Formula; Symmetry; Case; Theory; Remark; Result
CrIr5; Cmmm; (010) surface, 17.0 Å film; DFT-PBEsol; -; "electronic density of states near the Fermi level (within about 0.2 eV) 0.967 states/eV per atom; spin polarization ratio near the Fermi energy 17.85 %; largest local spin magnetic moment μ_spin 1.100 Bohr magnetons"
GaAlAsSb; Cm; -; DFT-HSE06; -; "electronic density of states near the Fermi level (within about 0.2 eV) 0.309 states/eV per atom; avg. Fermi velocity vF 10.73 10⁵ m/s"
Ga (gallium); -; (010) film, t ≈ 12 Å, outermost Ga atoms replaced with Al; DFT-r2SCAN; doubtful; electronic density of states near the Fermi level (within about 0.2 eV) 0.375 states/eV per atom
CaNbIr₂Al; I4̄m2, tetragonal; (100) surface plane, 6.2 Å thin film; DFT-PBEsol; -; electronic density of states near the Fermi level (within about 0.2 eV) 0.718 states/eV per atom
Mg3La; -; (0001) film, about 8 Å thick; SCAN+rVV10; doubtful; electronic density of states near the Fermi level (within about 0.2 eV) 0.773 states/eV per atom
YInGaN3; -; (100) film, about 11 Å thick (on the ordered crystal's own axes), with As for the outermost N; mBEEF; -; electronic density of states near the Fermi level (within about 0.2 eV) 0.086 states/eV per atom
TaWC₂; P6̄m2, hexagonal; (112̄0) surface plane, 5.9 Å thin film; DFT-PBEsol; -; electronic density of states near the Fermi level (within about 0.2 eV) 0.659 states/eV per atom
Sr6RhGa2; P-62m; (10-10) surface, 15.3 Å film; DFT-HSE06; -; electronic density of states near the Fermi level (within about 0.2 eV) 0.652 states/eV per atom
beta-uranium disilicide; P6/mmm, hexagonal; (112̄0) surface plane, 8.0 Å thin film; PBEsol+SOC; -; electronic density of states near the Fermi level (within about 0.2 eV) 2.060 states/eV per atom
Ca5Ga; P4/mmm; (110) surface, 10.6 Å film; vdW-DF3-opt2; -; electronic density of states near the Fermi level (within about 0.2 eV) 1.060 states/eV per atom
YScAuAg; -; (110) film, about 10 Å thick, with Cu for the outermost Ag; DFT (LDA); -; electronic density of states near the Fermi level (within about 0.2 eV) 0.881 states/eV per atom
Au3Ag3In2; P3m1; (11-20) surface, 7.4 Å film; HLE17; -; electronic density of states near the Fermi level (within about 0.2 eV) 0.309 states/eV per atom
SrZn₂Sn₂; P2₁/m, monoclinic; -; rev-vdW-DF2; -; electronic density of states near the Fermi level (within about 0.2 eV) 0.242 states/eV per atom
BaSr₈Ca₄; I4/m, tetragonal; (100) surface plane, 14.8 Å thin film; DFT-HSE06; -; electronic density of states near the Fermi level (within about 0.2 eV) 1.133 states/eV per atom
Ni₂AgSi; P4/mmm, tetragonal; -; SCAN+rVV10; -; "electronic density of states near the Fermi level (within about 0.2 eV) 0.363 states/eV per atom; avg. Fermi velocity vF 5.837 10⁵ m/s"
RuPt₂; I4/mmm, tetragonal; -; HISS; -; "electronic density of states near the Fermi level (within about 0.2 eV) 0.806 states/eV per atom; avg. Fermi velocity vF 6.237 10⁵ m/s"
Ti₄ZnGeC₂; P6̄m2, hexagonal; -; GAM; -; electronic density of states near the Fermi level (within about 0.2 eV) 0.484 states/eV per atom
La₃GeS₂; Immm, orthorhombic; -; r2SCAN+rVV10; -; electronic density of states near the Fermi level (within about 0.2 eV) 0.323 states/eV per atom
TiAl2; Pmmn; -; HSEsol; -; electronic density of states near the Fermi level (within about 0.2 eV) 0.438 states/eV per atom
Au3In3Sn; R-3; (0001) surface, 11.3 Å film; DFT-HSE06; -; electronic density of states near the Fermi level (within about 0.2 eV) 0.413 states/eV per atom
Ti₃CoPd₂; P4/mmm, tetragonal; (101) surface plane, 10.8 Å thin film; SOGGA; -; "electronic density of states near the Fermi level (within about 0.2 eV) 1.262 states/eV per atom; largest local spin magnetic moment μ_spin 0.000 Bohr magnetons"
Sc2Zn2Al; P4/mbm; -; DFT-r2SCAN; doubtful; electronic density of states near the Fermi level (within about 0.2 eV) 0.573 states/eV per atom
InSnBi; P3m1; (11-20) surface, 5.1 Å film; TM; -; electronic density of states near the Fermi level (within about 0.2 eV) 0.243 states/eV per atom
PtAl4Ge; P4/mmm; (101) surface, 13.8 Å film; DFT-HSE06; -; electronic density of states near the Fermi level (within about 0.2 eV) 0.133 states/eV per atom
BaAl2Si2; I4/mmm; -; DFT (LDA); -; electronic density of states near the Fermi level (within about 0.2 eV) 0.244 states/eV per atom
AuBi₂Sb; R3̄m, rhombohedral; (101̄0) surface plane, 6.2 Å thin film; EV93; -; electronic density of states near the Fermi level (within about 0.2 eV) 0.337 states/eV per atom
WAg; Cmme, orthorhombic; (100) surface plane, 7.9 Å thin film; DFT-PBEsol; -; electronic density of states near the Fermi level (within about 0.2 eV) 0.451 states/eV per atom
rutile tungsten dioxide; -; (101) surface plane, 7.1 Å thin film; rev-vdW-DF2; -; electronic density of states near the Fermi level (within about 0.2 eV) 0.347 states/eV per atom
CeGa₂; P6/mmm, hexagonal; (112̄0) surface plane, 4.2 Å thin film; DFT-r2SCAN; -; "electronic density of states near the Fermi level (within about 0.2 eV) 1.073 states/eV per atom; spin polarization ratio near the Fermi energy -0.65 %; largest local spin magnetic moment μ_spin 1.093 Bohr magnetons"
Mn₄GaAl₅; C2/m, monoclinic; (100) surface plane, 11.8 Å thin film; DFT-PBEsol; -; "electronic density of states near the Fermi level (within about 0.2 eV) 0.801 states/eV per atom; spin polarization ratio near the Fermi energy -13.31 %; largest local spin magnetic moment μ_spin 2.987 Bohr magnetons"
Pd₄Te; P4̄2₁c, tetragonal; -; HISS; -; electronic density of states near the Fermi level (within about 0.2 eV) 0.281 states/eV per atom
Pt₅Au₄; I4/mmm, tetragonal; -; DFT (LDA); -; electronic density of states near the Fermi level (within about 0.2 eV) 0.789 states/eV per atom